DFT results

ordered Mg<sub>0.5</sub>Cd<sub>0.5</sub>Te (space group P3m1), tellurium monovacancy (V<sub>Te</sub>), position 1a, x/a = 0, y/b = 0, z/c = 0.63 by HSE06 (remark: further charges may be stable) → transition level above valence band (+2/0) 1.19 eV, transition level below conduction band (+2/0) 1.03 eV, transition level above valence band (0/-2) 2.11 eV, transition level below conduction band (0/-2) 0.11 eV
TaVO4 (space group C2/m), (010) surface, ending in TaVO4 over TaVO4 by r²SCAN+U → surface energy 1.06 J/m2
Ho2O3 (space group Ia-3), (111) surface, ending in 3 O over 3 O and 3 O by r²SCAN (remark: 4f levels left out) → calculated gap at face 3.56 eV
ZB gallium monoarsenide, phosphorus interstitial (P<sub>i</sub>), in the growth environment that most promotes this defect by r²SCAN with HSE06 band edges → formation energy with Fermi level in mid gap 3.72 eV
stannite-type GaZn<sub>2</sub>CuS<sub>4</sub>(101) slab, top layer a half layer of Cu, then S by r²SCAN → surface energy 0.65 J/m2
La<sub>10</sub>Si<sub>8</sub>O<sub>3</sub>(10-10) slab (space group P6/mmm), top layer a half layer of La<sub>2</sub>O<sub>2</sub>, then La by r²SCAN → outer atoms move out from slab middle (La) -0.04 Å, outer atoms move out from slab middle (O) -0.35 Å
SnAl<sub>3</sub>Ga<sub>2</sub>Ba<sub>5</sub>(0001) slab (space group P-6m2), top layer a half layer of Ba, then BaGa by r²SCAN → work function 2.29 eV
LuGdO<sub>3</sub> (space group Pnma) by r²SCAN → formation energy -3.75 eV/atom